First-principles data

Mo2CuBiO8 [P1, No. 1], n-type conduction; HSE06+SOC; Seebeck coefficient at 900 K (doping 1e+18 per cm³): -789 μV/K; Seebeck coefficient at 900 K (doping 1e+19 per cm³): -591 μV/K; Seebeck coefficient at 900 K (doping 1e+20 per cm³): -393 μV/K; Seebeck coefficient at 900 K (doping 1e+21 per cm³): -196 μV/K
beta-GaS, n-type conduction; HSE06+SOC; Seebeck coefficient at 900 K (doping 1e+18 per cm³): -684 μV/K; Seebeck coefficient at 900 K (doping 1e+19 per cm³): -486 μV/K; Seebeck coefficient at 900 K (doping 1e+20 per cm³): -291 μV/K; Seebeck coefficient at 900 K (doping 1e+21 per cm³): -118 μV/K
PdSiSe3 [C2/m, No. 12], n-type conduction; HSE06+SOC; Seebeck coefficient at 900 K (doping 1e+18 per cm³): -641 μV/K; Seebeck coefficient at 900 K (doping 1e+19 per cm³): -443 μV/K; Seebeck coefficient at 900 K (doping 1e+20 per cm³): -254 μV/K; Seebeck coefficient at 900 K (doping 1e+21 per cm³): -110 μV/K
glaserite-type V2YK3O8, n-type conduction; r²SCAN+SOC; Seebeck coefficient at 900 K (doping 1e+18 per cm³): -772 μV/K; Seebeck coefficient at 900 K (doping 1e+19 per cm³): -574 μV/K; Seebeck coefficient at 900 K (doping 1e+20 per cm³): -377 μV/K; Seebeck coefficient at 900 K (doping 1e+21 per cm³): -186 μV/K
NbLiO2 [R3m, No. 160], hole carriers; r²SCAN+SOC; Seebeck coefficient at 900 K (doping 1e+18 per cm³): 610 μV/K; Seebeck coefficient at 900 K (doping 1e+19 per cm³): 412 μV/K; Seebeck coefficient at 900 K (doping 1e+20 per cm³): 224 μV/K; Seebeck coefficient at 900 K (doping 1e+21 per cm³): 99 μV/K
NbRbB2O6 [Pmn2_1, No. 31], hole carriers; HSE06+SOC; Seebeck coefficient at 900 K (doping 1e+18 per cm³): 792 μV/K; Seebeck coefficient at 900 K (doping 1e+19 per cm³): 594 μV/K; Seebeck coefficient at 900 K (doping 1e+20 per cm³): 395 μV/K; Seebeck coefficient at 900 K (doping 1e+21 per cm³): 195 μV/K
SrTeO3·H2O [P2_1/c, No. 14], hole carriers; r²SCAN+SOC (remark: The holes are so heavy that they may hop rather than move in bands, which the calculation assumes); Seebeck coefficient at 900 K (doping 1e+18 per cm³): 798 μV/K; Seebeck coefficient at 900 K (doping 1e+19 per cm³): 600 μV/K; Seebeck coefficient at 900 K (doping 1e+20 per cm³): 402 μV/K; Seebeck coefficient at 900 K (doping 1e+21 per cm³): 204 μV/K
Ti3O7H2 [C2/m, No. 12], hole carriers; HSE06+SOC (remark: The holes are so heavy that they may hop rather than move in bands, which the calculation assumes); Seebeck coefficient at 900 K (doping 1e+18 per cm³): 870 μV/K; Seebeck coefficient at 900 K (doping 1e+19 per cm³): 671 μV/K; Seebeck coefficient at 900 K (doping 1e+20 per cm³): 473 μV/K; Seebeck coefficient at 900 K (doping 1e+21 per cm³): 275 μV/K
normal spinel Ga2MgO4, hole carriers; r²SCAN+SOC; Seebeck coefficient at 900 K (doping 1e+18 per cm³): 924 μV/K; Seebeck coefficient at 900 K (doping 1e+19 per cm³): 726 μV/K; Seebeck coefficient at 900 K (doping 1e+20 per cm³): 528 μV/K; Seebeck coefficient at 900 K (doping 1e+21 per cm³): 329 μV/K
CsSb2S4 [P-1, No. 2], hole carriers; HSE06+SOC; Seebeck coefficient at 900 K (doping 1e+18 per cm³): 696 μV/K; Seebeck coefficient at 900 K (doping 1e+19 per cm³): 498 μV/K; Seebeck coefficient at 900 K (doping 1e+20 per cm³): 302 μV/K; Seebeck coefficient at 900 K (doping 1e+21 per cm³): 116 μV/K
AgCsBr2 [Cmcm, No. 63], n-type conduction; HSE06+SOC; Seebeck coefficient at 900 K (doping 1e+18 per cm³): -491 μV/K; Seebeck coefficient at 900 K (doping 1e+19 per cm³): -296 μV/K; Seebeck coefficient at 900 K (doping 1e+20 per cm³): -123 μV/K
GaNaK2As2 [Ibam, No. 72], hole carriers; r²SCAN+SOC; Seebeck coefficient at 900 K (doping 1e+18 per cm³): 764 μV/K; Seebeck coefficient at 900 K (doping 1e+19 per cm³): 574 μV/K; Seebeck coefficient at 900 K (doping 1e+20 per cm³): 376 μV/K; Seebeck coefficient at 900 K (doping 1e+21 per cm³): 189 μV/K
InHg2CuS4 [Pmn2_1, No. 31], hole carriers; r²SCAN+SOC (remark: The undoped crystal's own electrons and holes change the coefficient by 10 μV/K or more up to 10¹⁹ per cm³ at 300 K, up to 10²⁰ at 600 K and up to 10²⁰ at 900 K, and the second set's often at heavier doping and lower temperature too. Those values, of which some even have their sign reversed, hang on the gap, and on giving electrons and holes the same relaxation time. r2SCAN usually makes a gap too narrow. HSE06 gives these bands a gap of 0.73 eV); Seebeck coefficient at 900 K (doping 1e+18 per cm³): -80 μV/K; Seebeck coefficient at 900 K (doping 1e+19 per cm³): -66 μV/K; Seebeck coefficient at 900 K (doping 1e+20 per cm³): 115 μV/K; Seebeck coefficient at 900 K (doping 1e+21 per cm³): 151 μV/K
SnMgYb [P-62m, No. 189], n-type conduction; r²SCAN+SOC (remark: The undoped crystal's own electrons and holes change the coefficient by 10 μV/K or more up to 10²⁰ per cm³ at 300 K, up to 10²¹ at 600 K and up to 10²¹ at 900 K, and the second set's often at heavier doping and lower temperature too. Those values hang on the overlap, and on giving electrons and holes the same relaxation time. r2SCAN can close a real gap); Seebeck coefficient at 900 K (doping 1e+18 per cm³): -91 μV/K; Seebeck coefficient at 900 K (doping 1e+19 per cm³): -91 μV/K; Seebeck coefficient at 900 K (doping 1e+20 per cm³): -90 μV/K; Seebeck coefficient at 900 K (doping 1e+21 per cm³): -80 μV/K
Ta2La3N5Se2 [I4/mmm, No. 139], n-type conduction; HSE06+SOC; Seebeck coefficient at 900 K (doping 1e+18 per cm³): -372 μV/K; Seebeck coefficient at 900 K (doping 1e+19 per cm³): -292 μV/K; Seebeck coefficient at 900 K (doping 1e+20 per cm³): -112 μV/K
ZnSrCl4 [I4_1/a, No. 88], hole carriers; r²SCAN+SOC; Seebeck coefficient at 900 K (doping 1e+18 per cm³): 816 μV/K; Seebeck coefficient at 900 K (doping 1e+19 per cm³): 618 μV/K; Seebeck coefficient at 900 K (doping 1e+20 per cm³): 419 μV/K; Seebeck coefficient at 900 K (doping 1e+21 per cm³): 222 μV/K